crystal & space group & case & functional & remark & result \\
\hline
gas-phase negative ion formation via e⁻ + CoO(OH) → Co(OH) + O⁻ & - & - & B2GP-PLYP-D3(BJ)//ωB97X-D3(BJ) & not checked against measurements & thermochemical threshold energy at 0 K 3.41 eV \\
gas-phase dissociation Ru(PhEt)(cod)⁻ → Ru(PhEt)⁻ + cod & - & PhEt: ethylbenzene, cod: 1,5-cyclooctadiene & ωB97M-V//ωB97X-D3(BJ) & not checked against measurements; the ion is at best metastable; a dipole-bound anion wouldn't show in this basis & dissociation energy at 0 K 2.88 eV \\
gaseous Pd(CO) & - & name: carbonylpalladium & ωB97M-V without VV10//ωB97X-D3(BJ) & - & dipole moment 2.46 D \\
gaseous Te(SiH3)⁻ & - & singlet, anion of: (silyl)tellurium & ωB97X-D3(BJ) & - & Hirshfeld charge on the Te atom -0.69 e; Hirshfeld charge on the silyl ligand -0.31 e \\
bare InP(110) surface & - & surface In atom (bonded to 3 P, and to Br of the adsorbate; 0.2 Å below the adsorbate-free surface's top heavy atom) beside reacted HBr (split into Br (on In) and H (on P)), surface coverage 0.68 nm⁻² & PBEsol ΔSCF on r2SCAN+rVV10 geometries & its lab check passed, but had no case like this; other products may be lower & core-level In 3d5/2 binding-energy shift (relative to the substrate's own line) -0.28 eV \\
an isolated pair of neutral Se and Kr atoms & - & lowest electronic state found, relative to the separate atoms & scalar-relativistic MP2 & not checked against measurements & interaction energy (1.2 Å apart) 70.53 eV; interaction energy (1.3 Å apart) 47.16 eV; interaction energy (1.4 Å apart) 31.39 eV; interaction energy (1.5 Å apart) 20.82 eV; interaction energy (1.6 Å apart) 13.78 eV; interaction energy (1.8 Å apart) 6.073 eV \\
α-quartz silicon(IV) oxide & - & Fe at an interstitial site, μ$_{tot}$(q = -1) = 3 μB, μ$_{tot}$(q = -2) = 2 μB, q = -2 in a metastable atomic configuration & DD-r2SCAN & one vibration describes it poorly; from an extrapolated curve; such values missed their lab check & Huang Rhys factor (charge -2, from the geometry of charge -1) 79 \\
metal-insulator-metal stack of monoclinic (010) ZrO$_{2}$ with (001) TiN electrodes and an additional oxygen dose of 5.5 × 10¹⁴ atoms/cm² & - & Ti atom (bonded to 3 O at 1.91 to 2.05 Å and 3 N at 1.97 to 2.21 Å; bonded to the added N; 0.9 Å outside the electrode's outer plane) at interstitial N (0.7 Å outside the electrode's outer plane) in a stack & r2SCAN ΔSCF & atoms' shifts narrowly missed their lab check; one small model of the interface; includes a wider rearrangement of the stack & core-level Ti 2p binding-energy shift (relative to the same atom without the defect) -0.15 eV \\
C in place of one Si atom in the top plane of the Si-terminated C54-TiSi2(111) surface & - & axes a < b < c, C relaxes off the site & rev-vdW-DF2 & this method missed its lab check on pure metals; the clean surface is partly reconstructed & substitution energy (C taken from gaseous CH4 minus 2 H2, Si returned to solid Si) 2.26 eV; segregation energy (from the like site 4.4 Å deep, negative if this site is favored) -1.60 eV \\
low-density non-crystalline InGaZnO$_{4}$ (mass density 5.24 g/cm³) & - & In atom (bonded to 4 O; to 5 O without the defect; 3.97 Å from the defect) at interstitial H (charge -1; as H on metal; nearest metals In at 1.7 Å, Ga at 2.7 Å, Zn at 3.0 Å, Zn at 3.3 Å and Ga at 3.5 Å) & DFT-r2SCAN & not checked against measurements; a learned potential made the glass; usually not the lowest form at this charge; without the cell's charged background, about 0.2 eV higher per unit of positive charge; with the core hole its sign may differ & initial-state In 1s binding-energy shift (relative to its element's mean in the defect-free film) 0.05 eV; initial-state In 1s binding-energy shift (relative to the same atom without the defect) 0.08 eV \\
Cu3Ti-type Cu$_{3}$Sn & - & r2SCAN-optimized geometry with lattice parameters a < c < b & PBEsol + Boltzmann transport with a constant mean free path & the same calculation in r2SCAN missed its lab check & apparent carrier density from the size of the mean Hall coefficient at 295 K 4.79 ×10²² cm⁻³; Hall mobility at 295 K per nm of mean free path 1.34 cm²/(V s) \\
nitrogen-on-oxygen substitutional defect in amorphous indium-gallium-zinc oxide (In:Ga:Zn molar ratio of 2:1:2) & - & E$_{F}$ at the CBM, chemical potentials referenced to ½N$_{2}$ and ½O$_{2}$ & DD-PBE0 & a learned potential made the glass; not checked against measurements, and a related check on crystals missed & standard deviation over sites of the formation energy (charge +1) 0.45 eV; standard deviation over sites of the formation energy (charge -1) 0.29 eV \\
bixbyite yttrium sesquioxide & - & Sn-on-Y substitution, most favourable atomic arrangement for each defect charge & DFT-r2SCAN & not checked against measurements & transition level above valence band (+1/-1) 3.29 eV; pressure coefficient of the transition level's height above the valence band (+1/-1) 47 meV/GPa; pressure coefficient of the transition level's depth below the conduction band (+1/-1) -20 meV/GPa \\
copper interstitial in amorphous Zn$_{2}$SiO$_{4}$ & - & energetically preferred site of each cell, arithmetic mean over cells & DFT-r2SCAN & not checked against measurements; a learned potential made the glass & transition level above valence band (+2/+1) 1.15 eV \\
beta-trisilicon tetranitride & - & O at an interstitial site, spin-polarized, total moment 0 μB at charge state 0 and 1 μB at charge state -1 & HISS & a lower electronic state was found; one charge is never the lowest (negative U); such values missed their lab check & relaxation energy (charge 0, from the geometry of charge -1) 3.21 eV; Huang Rhys factor (charge 0, from the geometry of charge -1) 32; effective phonon energy (charge 0, along the 0/-1 configuration coordinate) 100 meV; effective phonon energy (charge -1, along the 0/-1 configuration coordinate) 55 meV \\
3C-carborundum & F$\bar{4}$3m & Mo-on-Si substitution, +2 charge state, 1 × 10²⁰ defects per cm³, excluding phonon scattering by free carriers & PBEsol (partly with r2SCAN force constants) + T-matrix and Boltzmann transport & the same calculation in r2SCAN missed its lab check on dopants that give free carriers; the defect's scattering is probably a little low; from a small supercell, whose images affect the defect strongly & mean phonon-defect scattering rate from the force-constant change alone (2 THz) 0.24 ns⁻¹; mean phonon-defect scattering rate from the force-constant change alone (3 THz) 1.2 ns⁻¹; mean phonon-defect scattering rate from the force-constant change alone (4 THz) 3.9 ns⁻¹; mean phonon-defect scattering rate from the force-constant change alone (6 THz) 18 ns⁻¹; mean phonon-defect scattering rate from the force-constant change alone (8 THz) 60 ns⁻¹; mean phonon-defect scattering rate from the force-constant change alone (12 THz) 59 ns⁻¹ \\